crystal	space group	system	lab value	functional	formation energy [eV/atom]
rhombohedral Rb3TlLa2O4	#166	no spin	-	r²SCAN	-2.2
hexagonal SrIn2P2	#194	-	-	GGA-PBE	-0.6
NbFeCoGe	F-43m	-	-	r²SCAN	-0.2
monoclinic CuFeS2 (copper iron disulfide)	#14	-	CuFeS2 (chalcopyrite, I-42d): formation enthalpy -194.9 kJ/mol (298 K)	r²SCAN	-0.5
orthorhombic MnNi4P	#31	-	-	r²SCAN	-0.3
monoclinic Pb2ZnTeO6	#12	-	-	r²SCAN	-1.3
trigonal LiLaMgSb2	#156	-	-	r²SCAN	-1.0
AuCu3-type GdSn3	-	-	formation enthalpy -49.65 kcal/mol (AuCu3 type)	GGA-PBE	-0.5
orthorhombic MoFeB2	#62	-	-	r²SCAN	-0.3
LiOH·3H2O	Pm	-	-	r2SCAN+D4	-1.2
tetragonal YZrCu2Al	#136	-	-	r²SCAN	-0.3
rhombohedral Be10Al2C5N2	#160	-	-	r²SCAN	-0.5
monoclinic Sr2BiFeO6	#12	-	-	r2SCAN+U	-2.2
cubic TaRhGe	#216	-	-	r²SCAN	-0.6
tetragonal Li4CuAlSe4	#121	-	-	r2SCANh	-1.1
Pb2B5O9I	Pnn2	-	-	r²SCAN	-2.2
monoclinic ordered Cs0.5Li0.5MgBi	#12	-	-	HSEsol	-0.5
hexagonal BaPd2Ga	#194	-	-	r2SCAN+rVV10	-0.7
tetragonal CsNa2H3	#139	-	-	r²SCAN	-0.3
rhombohedral K2FeIO6	#166	-	-	r2SCAN+U	-1.3
triclinic Ga(SO4)F	#1	-	-	r2SCAN+rVV10	-1.9
tetragonal NaVF4	#109	-	-	r2SCAN+rVV10	-3.2
monoclinic SrY2TiO6	#4	-	-	r2SCANh	-3.6
monoclinic perovskite bismuth manganese trioxide	#15	-	-	GGA-PBE	-1.4